First-principles data

Within B3LYP-D4/C-PCM with no outer waters, Co(C$_{3}$H$_{6}$NO$_{2}$)(H$_{2}$O)$_{4}$⁺ (aq) (octahedral, quartet, ligand bound by 1 amine N and 1 carboxyl O; ligand, in any protonation state: L-alaninate) is found to have a length of the bond between Co and the carboxyl O of the ligand of 2.059 Å, a r(Co–N_amine) of 2.119 Å, a shortest Co–OH2 bond length of 2.145 Å and a max. cobalt–water bond length r(Co–O$_{w}$) of 2.161 Å.
Within r2SCAN-D4//ωB97X-D3(BJ), gaseous PtBr(CO) (name: bromo(carbonyl)platinum) (remark: not checked against measurements) is found to have an ionisation energy (vertical) of 9.69 eV, an adiabatic ionisation potential (AIP) of 9.55 eV and a vertical detachment energy of the anion of 3.78 eV.